We ran HSE06 hybrid DFT on Cs2MgPb in Cmcm and found that its unit-cell edge length a is 12.30 angstrom, its lattice parameter b is 9.177 angstrom and its cell length c is 7.040 angstrom.
We ran DFT (PBEsol) on a Fe-on-Co substitution in L12 TiCo3 (1 in 24) and found that its unit-cell edge length a is 3.530 angstrom, its mean dopant–neighbour distance over the 12 closest atoms is 2.502 angstrom and its relative change in volume per atom is 0.201 %.
We ran r²SCAN+D3(BJ) on TaTe2 in R3m and found that its unit-cell edge length a is 3.682 angstrom, its cell length c is 20.79 angstrom, its volumetric mass density is 8.901 g/cm^3, its average nearest-neighbor distance is 2.791 angstrom and its average interlayer spacing is 6.931 angstrom. In the lab, TaTe2 (monoclinic, C2/m) shows a density of 9.4 g/cm³ (298 K).
When a F-on-O substitution (next to 2 Al and 1 As) in AlAsO4 in Cmmm (1 in 32) is calculated with r2SCAN meta-GGA, the unit-cell edge length a is 6.064 angstrom, the lattice parameter b is 6.315 angstrom, the cell length c is 2.847 angstrom, the mean dopant–neighbour distance over the 3 closest atoms is 1.973 angstrom and the relative change in volume per atom is 1.518 %.